- 4H-silicon carbide (space group #186), Ga–vacancy defect pair (Ga_Si–V_C), ground-state configuration in each charge state: hybrid DFT (HSE06) (remark: not checked against measurements) change in formation energy at a hydrostatic volume change of -1.5% (charge 0) 36 meV, change in formation energy at a hydrostatic volume change of +1.5% (charge 0) -47 meV, change in formation energy at -2% biaxial strain in the (001) plane (charge 0) -207 meV, change in formation energy at +2% biaxial strain in the (001) plane (charge 0) 30 meV, change in formation energy at -1% strain under uniaxial stress along [100] in the most favourable orientation (charge 0) -53 meV, change in formation energy at +1% strain under uniaxial stress along [100] in the most favourable orientation (charge 0) 1 meV
- HZO (space group #7), Al–Ti defect pair (Al_Zr–Ti_Hf), alloy with ordered site occupancies, energetically preferred defect structure taken separately for each charge: hybrid DFT (HSE06) (remark: not checked against measurements) change in formation energy at a hydrostatic volume change of -1.5% (charge -1, Fermi level at the valence band top) -108 meV, change in formation energy at a hydrostatic volume change of +1.5% (charge -1, Fermi level at the valence band top) 73 meV, change in formation energy at -2% biaxial strain in the (001) plane (charge -1, Fermi level at the valence band top) -319 meV, change in formation energy at +2% biaxial strain in the (001) plane (charge -1, Fermi level at the valence band top) 38 meV, change in formation energy at -1% strain under uniaxial stress along [100] (charge -1, Fermi level at the valence band top) 18 meV, change in formation energy at +1% strain under uniaxial stress along [100] (charge -1, Fermi level at the valence band top) -51 meV
- wurtzite aluminum nitride (space group #186), Ca–Zn defect pair (Ca_Al–Zn_Al), ground-state configuration in each charge state: hybrid DFT (HSE06) (remark: not checked against measurements) change in formation energy at a hydrostatic volume change of -1.5% (charge 0) 312 meV, change in formation energy at a hydrostatic volume change of +1.5% (charge 0) -309 meV, change in formation energy at -2% biaxial strain in the (001) plane (charge 0) 703 meV, change in formation energy at +2% biaxial strain in the (001) plane (charge 0) -776 meV, change in formation energy at -1% strain under uniaxial stress along [100] in the most favourable orientation (charge 0) 124 meV, change in formation energy at +1% strain under uniaxial stress along [100] in the most favourable orientation (charge 0) -140 meV
- beta-gallium oxide (space group #12), Mg–Sn defect pair (Mg_Ga–Sn_Ga), ground-state configuration in each charge state: hybrid DFT (HSE06) (remark: not checked against measurements) change in formation energy at a hydrostatic volume change of -1.5% (charge 0) 149 meV, change in formation energy at a hydrostatic volume change of +1.5% (charge 0) -148 meV, change in formation energy at -2% biaxial strain in the (001) plane (charge 0) 272 meV, change in formation energy at +2% biaxial strain in the (001) plane (charge 0) -291 meV, change in formation energy at -1% strain under uniaxial stress along [100] (charge 0) 33 meV, change in formation energy at +1% strain under uniaxial stress along [100] (charge 0) -32 meV
- alpha-alumina, Hf–Y defect pair (Hf_Al–Y_Al), ground-state configuration in each charge state: hybrid DFT (HSE06) (remark: the supercell may bias an open shell's anisotropy; not checked against measurements) change in formation energy at a hydrostatic volume change of -1.5% (charge 0) 615 meV, change in formation energy at a hydrostatic volume change of +1.5% (charge 0) -596 meV, change in formation energy at -2% biaxial strain in the (001) plane (charge 0) 1624 meV, change in formation energy at +2% biaxial strain in the (001) plane (charge 0) -1540 meV, change in formation energy at -1% strain under uniaxial stress along [100] in the most favourable orientation (charge 0) 277 meV, change in formation energy at +1% strain under uniaxial stress along [100] in the most favourable orientation (charge 0) -277 meV
- hafnon (hafnium silicate), F–Y defect pair (F_O–Y_Hf), ground-state configuration in each charge state: hybrid DFT (HSE06) (remark: not checked against measurements) change in formation energy at a hydrostatic volume change of -1.5% (charge 0) 189 meV, change in formation energy at a hydrostatic volume change of +1.5% (charge 0) -188 meV, change in formation energy at -2% biaxial strain in the (001) plane (charge 0) 321 meV, change in formation energy at +2% biaxial strain in the (001) plane (charge 0) -291 meV, change in formation energy at -1% strain under uniaxial stress along [100] in the most favourable orientation (charge 0) 58 meV, change in formation energy at +1% strain under uniaxial stress along [100] in the most favourable orientation (charge 0) -88 meV
- zincblende indium phosphide, C–P defect pair (C_P–P_In), ground-state configuration in each charge state: hybrid DFT (HSE06) change in formation energy at a hydrostatic volume change of -1.5% (charge -1, Fermi level at the valence band top) -188 meV, change in formation energy at a hydrostatic volume change of +1.5% (charge -1, Fermi level at the valence band top) 171 meV, change in formation energy at -2% biaxial strain in the (001) plane in the most favourable orientation (charge -1, Fermi level at the valence band top) -381 meV, change in formation energy at +2% biaxial strain in the (001) plane in the most favourable orientation (charge -1, Fermi level at the valence band top) -23 meV, change in formation energy at -1% strain under uniaxial stress along [110] in the most favourable orientation (charge -1, Fermi level at the valence band top) -143 meV, change in formation energy at +1% strain under uniaxial stress along [110] in the most favourable orientation (charge -1, Fermi level at the valence band top) 7 meV
- calcium fluoride (space group #225), La–O defect pair (La_Ca–O_F), ground-state configuration in each charge state: hybrid DFT (HSE06) (remark: not checked against measurements) change in formation energy at a hydrostatic volume change of -1.5% (charge 0) 83 meV, change in formation energy at a hydrostatic volume change of +1.5% (charge 0) -79 meV, change in formation energy at -2% biaxial strain in the (001) plane in the most favourable orientation (charge 0) 171 meV, change in formation energy at +2% biaxial strain in the (001) plane in the most favourable orientation (charge 0) -148 meV, change in formation energy at -1% strain under uniaxial stress along [110] in the most favourable orientation (charge 0) 22 meV, change in formation energy at +1% strain under uniaxial stress along [110] in the most favourable orientation (charge 0) -20 meV